{"formula": "tin cluster containing 5 atoms, supported on molybdenum(110)", "case": "unreacted with the surface", "xc": "PBEsol", "remark": "the same calculation in r2SCAN+rVV10 missed its lab check", "energy of the heaped or upright form less the flat-lying form [eV]": 1.19}
{"formula": "FeCl2(10-14)", "case": "reaction Fe* + 2 Cl* + CO(g) → Fe vacancy + FeCl2(CO)(g) at a top Fe atom (originally bonded to 5 Cl), 1.50 nm² cell", "xc": "RPBE//r²SCAN+rVV10", "remark": "not checked against measurements; includes a rearrangement of the surface; its electronic state is in doubt; the vacancy's form may be peculiar to r2SCAN+rVV10", "overall reaction energy, normalized per atom removed [eV]": -0.53}
{"formula": "Si(100)-(2×1), with one I on each dimer atom", "case": "etch step (*Si)2(*SiI)SiI + HI(g) → (*Si)(*SiI)SiI2 + *SiH (HI breaking the Si-Si back bond), 1.18 nm² cell", "xc": "transition-state theory on r²SCAN+rVV10", "remark": "this method missed its lab check on barriers; a lower path may exist; includes the strain of a crowded layer", "log10 of the elementary-step rate per free surface site in s⁻¹ from the gas at p = 1 Torr and T = 25 °C": -45.0, "log10 of the elementary-step rate per free surface site in s⁻¹ from the gas at p = 1 Torr and T = 250 °C": -24.7, "log10 of the elementary-step rate per free surface site in s⁻¹ from the gas at p = 1 Torr and T = 600 °C": -13.7, "log₁₀[k(25 °C)/s⁻¹] for reaction from the adsorbed complex": -38.8, "log₁₀[k(250 °C)/s⁻¹] for reaction from the adsorbed complex": -17.1}
{"formula": "Rh2Si", "sg": "Pnma", "case": "off-center N on Rh's site, the 4c Rh site whose nearest neighbor is Si at 2.39 Å", "xc": "PBEsol", "remark": "not checked against measurements", "formation energy above that of the most favorable N site, at the Rh-rich extreme where the formation energy of a native defect falls to zero [eV]": 2.52, "formation energy above that of the most favorable N site, at the Si-rich extreme where the formation energy of a native defect falls to zero [eV]": 0.03, "formation energy relative to the most stable N site, at the midpoint of the chemical potential range [eV]": 0.72}
{"formula": "gaseous Zn(acac)2", "case": "name: bis(acetylacetonato)zinc", "xc": "ωB97M-V without VV10//ωB97X-D3(BJ)", "remark": "not checked against measurements", "orientationally averaged static electronic polarizability [Å^3]": 24.4}
{"formula": "clean (001)-oriented slab of monoclinic HfO2", "case": "etch step SF6(g) → 2 F (each on 2 Hf) + SF4 (on 1 O) (SF6 breaking its S-F bond), cell area 1.06 nm²", "xc": "RPBE//r²SCAN+rVV10", "remark": "not checked against measurements; the surface is metastable, as it has a lower form", "energy of adsorption before the reaction step (negative if bound) [eV]": 0.40, "reaction energy from the separated reactants to the product [eV]": -2.21}
{"formula": "vacuum-separated Hf0.5Zr0.5O2 (-111) slab containing 3 cation layers and constructed from the monoclinic structure (space group P21/c)", "case": "alternating Hf/Zr planes, optimized in-plane lattice constants, areas from the as-cut cell, no adsorbates", "xc": "r²SCAN on r²SCAN+rVV10 geometries", "remark": "not checked against measurements", "surface energy γ (mean of both faces) [J m⁻²]": 1.2, "relative energy with the bulk monoclinic (P21/c) phase set to zero [meV per cation]": 531.5, "abs. face-to-face vacuum-level offset [eV]": 0.00}
{"formula": "elementary step Mo(NH2)Br4* → Mo(HBr)(NH)Br3* on β-Mo2N(001) with Mo/N termination", "xc": "RPBE//rev-vdW-DF2", "activation barrier relative to the adsorbed reactant [eV]": 1.73}
{"formula": "La2InSi2", "sg": "Pbam", "case": "r2SCAN structure, axes c < a < b", "xc": "r²SCAN + Boltzmann transport with a constant mean free path", "remark": "not checked against measurements", "relative resistivity change in a transverse magnetic field (orbital effect, averaged over three axes, B times mean free path of 100 T nm) [%]": 2.7, "relative resistivity change in a transverse magnetic field (orbital effect, averaged over three axes, B times mean free path of 1000 T nm) [%]": 51, "orbital Δρ/ρ (B ∥ I, three-axis average, Bℓ = 100 T nm) [%]": 1.3, "orbital Δρ/ρ (B ∥ I, three-axis average, Bℓ = 1000 T nm) [%]": 21}
{"formula": "Sn substituting for Al at the 180° domain wall on (11-20) in wurtzite AlN", "case": "wall: armchair IDB, defect charge: +1, wall area per defect: 107 Å²", "xc": "PBEsol on r²SCAN+rVV10 geometries", "remark": "not checked against measurements; uncorrected for its images' field, which can attract the wall", "binding energy of the defect to the domain wall, positive for attraction [eV]": -0.003, "absolute value of the defect energy difference between the two domains [eV]": 0.000}
{"formula": "wurtzite ZnO", "sg": "P63mc", "case": "C on O's site", "xc": "r2SCAN", "QTAIM charge of the C atom with the defect in the +4 charge state [e]": 1.02, "QTAIM charge of the C atom with the defect in the +3 charge state [e]": 0.55, "QTAIM charge of the C atom with the defect in the +1 charge state [e]": -0.81, "QTAIM charge of the C atom with the defect in the 0 charge state [e]": -1.05, "QTAIM charge of the C atom with the defect in the -1 charge state [e]": -1.27}
{"formula": "beta-Si3N4", "sg": "P63/m", "case": "Si on N's site, charge +2, spin 1/2, on the N site with 3 Si at a mean 1.73 Å, about C1 symmetry, nucleus: Si with 1 N at 1.88 Å and 3 Si at 2.21 to 2.33 Å, part of the defect and with the most spin", "xc": "r²SCAN on HSE06 geometries", "remark": "the isotropic part lacks core polarization", "isotropic ²⁹Si hyperfine parameter A_iso [MHz]": -20.1, "²⁹Si anisotropic hyperfine parameter b (with A∥ = a + 2b) [MHz]": -56.5}
{"formula": "parallel bilayer of WSi2N4 sliding from AbBcBbA BcCaCcB to AbBcBbA CaAbAaC stacking", "case": "sites labeled bottom to top, uppercase for anions and lowercase for cations", "xc": "LDA", "remark": "not checked against measurements", "shear domain wall energy (Frenkel-Kontorova model) [eV/nm]": 1.475, "energy per unit length of a tensile strain soliton (FK model) [eV/nm]": 2.480, "tensile domain-wall width w from the Frenkel-Kontorova (FK) model [nm]": 13.46}
{"formula": "GaAs", "sg": "F-43m", "case": "ordered alloy with Al on 1 of 4 Ga sites, neutral Ga3AlAs4 cell of symmetry P-43m, in tension along [111], other stresses relaxed", "xc": "PBEsol", "Cauchy stress at 1% tensile strain [GPa]": 1.28, "Cauchy stress at 2.5% tensile strain [GPa]": 3.14, "Cauchy stress at 5% tensile strain [GPa]": 6.06, "Cauchy stress at 7.5% tensile strain [GPa]": 8.57, "Cauchy stress at 10% tensile strain [GPa]": 10.7, "Cauchy stress at 12.5% tensile strain [GPa]": 12.2}
{"formula": "amorphous 1:3:6 indium-gallium-zinc oxide", "case": "O atom (bonded to 2 In and 2 Zn; 3.69 Å from the defect) at interstitial H (charge -1; as H on metal; nearest metals Zn at 1.6 Å, Zn at 1.6 Å, In at 2.7 Å, Zn at 3.1 Å and Zn at 3.2 Å)", "xc": "LAK on r²SCAN geometries", "remark": "such values missed their lab check; a learned potential made the glass; usually not the lowest form at this charge; includes a lasting rearrangement of the glass", "¹⁷O quadrupolar coupling constant C_Q [MHz]": -3.01}
{"formula": "2-QL Ga2Se3 film (α-In2Se3 prototype) with AcBbA–BcCaB stacking and a tetrahedral–tetrahedral interface", "case": "sites labeled bottom to top, uppercase for anions and lowercase for cations", "xc": "rev-vdW-DF2", "remark": "not checked against measurements; sensitive to the choice of valence shells", "vertical distance between the nearest atomic planes of adjacent layers [Å]": 3.212}
{"formula": "a-Ga2O3", "case": "Ga atom (bonded to 4 O; 3.59 Å from the defect) at an O vacancy (charge +2; the missing O was bonded to 4 Ga; nearest metals Ga at 2.1 Å, Ga at 2.2 Å, Ga at 2.3 Å, Ga at 2.4 Å and Ga at 3.3 Å)", "xc": "HSE06 on r²SCAN geometries", "remark": "such values missed their lab check; a learned potential made the glass; the sign means little, as η is near 1", "NQCC C_Q for Ga-71 [MHz]": -14.4}
{"formula": "rutile (TiO2)", "case": "Br-for-O substitution (Br_O)", "xc": "DD-RSH-CAM", "remark": "this method missed its lab check", "trap level E_t − E_v (+1/0) [eV]": 3.47, "trap depth E_c − E_t (+1/0) [eV]": 0.61}
{"formula": "transition state of the gas-phase reaction Hf(CH3O)3Cp + C6H5OH → Hf(OC6H5)(CH3O)2Cp + CH3OH", "case": "singlet path; second reactant: a molecular model of a phenolic hydroxyl; surface modeled: an oxidised carbon mask, or a resist", "xc": "ωB97X-D3(BJ)", "d(H–O) of the forming bond [Å]": 1.20, "Mayer bond order of the forming H-O bond": 0.48}
{"formula": "clean Ru(0001)", "case": "F atom (bonded to C, and to Ru of the surface; F-C 1.41 Å, F-surface Ru 2.41 Å) of intact adsorbed hexafluorobutadiene, 0.99 nm⁻² coverage", "xc": "PBEsol ΔSCF on r²SCAN+rVV10 geometries", "remark": "its lab check passed, but had no case like this", "F 1s core-level binding energy relative to E_F (calibrated against one experimental peak) [eV]": 685.77}
{"formula": "splitting of Al(CH3)Cl2* into co-products AlCl2* and CH3* on the (111) face of copper", "xc": "RPBE//rev-vdW-DF2", "activation barrier relative to the adsorbed reactant [eV]": 0.76, "E_TS relative to the gas-phase reactant [eV]": 0.61}
{"formula": "dissociation of SiHFClBr into SiFClBr and H in the gas phase", "xc": "CCSD(T)//ωB97X-D3(BJ)", "remark": "not checked against measurements", "bond dissociation energy D_0 [eV]": 3.99}
{"formula": "dissociation of adsorbed BH2OH into adsorbed BHOH and H on W(110)", "xc": "r²SCAN+rVV10//rev-vdW-DF2", "remark": "not checked against measurements", "ΔE of reaction with adsorbates at infinite separation [eV]": -0.19}
{"formula": "gas-phase dissociative ionization e⁻ + GeH2(OMe)2 → GeH2(OMe) + OCH3⁺ (rearranged) + 2 e⁻", "xc": "PBE0-D3(BJ)//ωB97X-D3(BJ)", "remark": "not checked against measurements", "0 K thermochemical limit for the reaction [eV]": 11.02}